Calculated properties

We ran r2SCAN on an O vacancy with added F near the interface of HfO2/SiO2 on Si(001) (0.1 Å into the amorphous SiO2 from interface 1, the upper (001) face of Si against SiO2) (remark: one site in one model; a metastable level in HSE06; the same calculation in HSE06 missed its lab check) and found that its (+1/0) charge transition level above the Si VBM is 0.63 eV and its (0/-1) charge transition level above the Si VBM is 0.57 eV.
When P_Si–H complex near the SiO₂/Si(001) interface (model 3) (3.4 Å into the Si from interface 1) is calculated with TASK (remark: one site in one model; a metastable level in HSE06; the same calculation in HSE06 missed its lab check), the (+2/+1) charge transition level above the Si VBM is 0.10 eV.